First-principles data

Calculations on BaAu2In (space group R-3m) with DFT (r2SCAN) yield a reflectance trough wavelength of 420 nm and a reflectance at the local minimum of the reflection spectrum of 29 %.
With DFT (r2SCAN), we obtain for Sc3Au2Sn (space group Cmmm) a reflectance trough wavelength of 550 nm and a reflectance at the local minimum of the reflection spectrum of 42 %.
Calculations on La2Rh3 (space group Fdd2) with DFT (r2SCAN) yield a reflectance trough wavelength of 400 nm and a reflectance at the local minimum of the reflection spectrum of 53 %.
With DFT (r2SCAN), we obtain for LaRhBi (space group Pnma) a reflectance trough wavelength of 630 nm and a reflectance at the local minimum of the reflection spectrum of 41 %.
With DFT (r2SCAN), we obtain for Y6FeAl2 (space group P-62m) a reflectance trough wavelength of 520 nm and a reflectance at the local minimum of the reflection spectrum of 40 %.
Calculations on YPd4In (space group F-43m) with DFT (r2SCAN) yield a reflectance trough wavelength of 620 nm and a reflectance at the local minimum of the reflection spectrum of 56 %.
With DFT (r2SCAN), we obtain for Hf2NiPdCu2Ga2 (space group P-4m2) a reflectance trough wavelength of 410 nm and a reflectance at the local minimum of the reflection spectrum of 39 %.
With DFT (r2SCAN), we obtain for Mg4AuSn (space group R-3m) a reflectance trough wavelength of 520 nm and a reflectance at the local minimum of the reflection spectrum of 30 %.
With DFT (r2SCAN), we obtain for HfZrIrCu (space group F-43m) a reflectance trough wavelength of 440 nm and a reflectance at the local minimum of the reflection spectrum of 26 %.
With DFT (r2SCAN), we obtain for La3RhPdPtSn3 (space group P-6) a reflectance trough wavelength of 390 nm and a reflectance at the local minimum of the reflection spectrum of 43 %.
With r²SCAN+rVV10, we obtain for Rb2ScSe3 (space group Cmcm) a reflectance trough wavelength of 450 nm and a reflectance at the local minimum of the reflection spectrum of 13 %.
With DFT (r2SCAN), we obtain for Ca2LaAl9 (space group R-3m) a reflectance trough wavelength of 420 nm and a reflectance at the local minimum of the reflection spectrum of 62 %.
With r²SCAN+rVV10, we obtain for K3Ag2PbCl9 (space group P-3m1) a reflectance trough wavelength of 510 nm and a reflectance at the local minimum of the reflection spectrum of 1 %.
With DFT (r2SCAN), we obtain for Cu2SeS (space group P-4m2) a reflectance trough wavelength of 490 nm and a reflectance at the local minimum of the reflection spectrum of 8 %.
With DFT (r2SCAN), we obtain for Sc2HfRu3 (space group P4/mmm) a reflectance trough wavelength of 700 nm and a reflectance at the local minimum of the reflection spectrum of 39 %.
With DFT (r2SCAN), we obtain for Ba3CdTe2O9 (space group P-3m1) a reflectance trough wavelength of 580 nm and a reflectance at the local minimum of the reflection spectrum of 8 %.
With DFT (r2SCAN), we obtain for Ag3Zn4Al4 (space group P-1) a reflectance trough wavelength of 430 nm and a reflectance at the local minimum of the reflection spectrum of 72 %.
With DFT (r2SCAN), we obtain for MgRhGe (space group I4/mmm) a reflectance trough wavelength of 550 nm and a reflectance at the local minimum of the reflection spectrum of 44 %.
With DFT (r2SCAN), we obtain for Mg4Rh7As6 (space group Im-3m) a reflectance trough wavelength of 530 nm and a reflectance at the local minimum of the reflection spectrum of 47 %.
With DFT (r2SCAN), we obtain for ZrNiAl (space group Pnma) a reflectance trough wavelength of 480 nm and a reflectance at the local minimum of the reflection spectrum of 45 %.
Calculations on Ti3Rh4Au (space group R-3m) with DFT (r2SCAN) yield a reflectance trough wavelength of 640 nm and a reflectance at the local minimum of the reflection spectrum of 49 %.
Calculations on Ba2Pd4InBi3 (space group P-4m2) with r²SCAN+rVV10 yield a reflectance trough wavelength of 480 nm and a reflectance at the local minimum of the reflection spectrum of 27 %.
With DFT (r2SCAN), we obtain for LaMgCoAl2 (space group P4/mmm) a reflectance trough wavelength of 700 nm and a reflectance at the local minimum of the reflection spectrum of 46 %.
Calculations on LaRuH5 (space group P2_1/m) with DFT (r2SCAN) yield a reflectance trough wavelength of 610 nm and a reflectance at the local minimum of the reflection spectrum of 25 %.
Calculations on Fe2Co3Si (space group Cmmm) with DFT (r2SCAN) yield a reflectance trough wavelength of 570 nm and a reflectance at the local minimum of the reflection spectrum of 49 %.
Calculations on TiTaFe2 (space group P4/mmm) with DFT (r2SCAN) yield a reflectance trough wavelength of 420 nm and a reflectance at the local minimum of the reflection spectrum of 51 %.
With DFT (r2SCAN), we obtain for Ca3Ag6Sn5 (space group Immm) a reflectance trough wavelength of 450 nm and a reflectance at the local minimum of the reflection spectrum of 53 %.
With DFT (r2SCAN), we obtain for LaPdPtZn2 (space group Imm2) a reflectance trough wavelength of 470 nm and a reflectance at the local minimum of the reflection spectrum of 44 %.
Calculations on LiAcPt2Ge2 (space group P-3m1) with DFT (r2SCAN) yield a reflectance trough wavelength of 410 nm and a reflectance at the local minimum of the reflection spectrum of 33 %.
Calculations on fcc Au with DFT (r2SCAN) yield a reflectance trough wavelength of 420 nm and a reflectance at the local minimum of the reflection spectrum of 40 %.
Calculations on SmPdAs (space group P63mc) with DFT (r2SCAN) yield a reflectance trough wavelength of 430 nm and a reflectance at the local minimum of the reflection spectrum of 37 %.
With DFT (r2SCAN), we obtain for Tm2Cu2In (space group P4/mbm) a reflectance trough wavelength of 490 nm and a reflectance at the local minimum of the reflection spectrum of 42 %.